Q: What does optB88-vdW give for MnPt3Se8 (No. 12) (remark: doubtful: it includes the strain energy of another functional's geometry)?
A: The formation energy is -0.3 eV/atom.

Task: estimate the HSE06+D3(BJ) result for Hf2S3Se (R3m) (on the lattice of Mo2S3Se).
Answer: theoretical band gap 0.0 eV

Task: estimate the WC result for Ru2CoAl3 (No. 65).
Answer: theoretical band gap 0.0 eV

Q: What does CHGNet 0.3.0+D3(BJ) (machine-learned potential) give for Si6H14O5 (C2) (at 3 GPa)?
A: The volume is 9 Å³/atom.

Q: What does PET-OMat-S (machine-learned potential) give for HfIrSn (No. 216) (remark: without LO-TO splitting)?
A: The highest zone-center phonon is 143 cm-1.

Q: What does AM05 give for ordered Ga0.5Al0.5N (No. 8) (under biaxial strain of +0.75% in the (100) plane)?
A: The hole mass (harmonic mean over directions) is 0.554 m_e.

Task: estimate the r2SCAN result for MgPb3Sn2Se6 (No. 156) (uniaxial [11-20] strain of -2%).
Answer: mean transverse strain 0.620 %

Task: estimate the r2SCAN result for Cu3AuAg6 (No. 5).
Answer: formation energy 0.1 eV/atom

Q: What does HSE06+D3 give for C4Br4S3 (P-1) (at 3 GPa)?
A: The longest distance from S to its first shell of neighbours is 1.719 Å and the change in volume is -20.07 %.

Task: estimate the r2SCAN+D3(BJ) result for MgIn2SnO6 (P-3m1).
Answer: hole mass (harmonic mean over directions) 0.877 m_e and median energy of the optical transitions 6.912 eV

Q: What does PBEsol give for Pd7Ge (No. 225)?
A: The density of states within about 0.2 eV of the Fermi level is 1.280 states/eV per atom, the shear modulus (Hill average) is 49.09 GPa, the Young's modulus (Hill average) is 136.1 GPa, the elastic constant C11 is 236.6 GPa, the elastic constant C12 is 180.4 GPa and the elastic constant C44 is 71.32 GPa.

Q: What does HSE06 give for ordered Na0.5K2.5P (No. 156)?
A: The theoretical band gap is 0.8 eV.

Q: What does r2SCAN give for CrAs2 (chromium diarsenide) (No. 58) (moments aligned in the same direction)?
A: The largest spin moment on one atom is 1.982 μB.

Q: What does PBEsol give for Ba4CdO5 (No. 87)?
A: The electron effective mass is 0.39 m_e.

Q: What does PBEsol give for Ru2NiAl (No. 225)?
A: The lowest optical phonon at the zone centre (negative if imaginary) is 148.3 cm⁻¹.

Q: What does PBEsol+D3(BJ) give for Rb2KI3Br6 (No. 12) (remark: doubtful)?
A: The hole mass (harmonic mean over directions) is 1.008 m_e.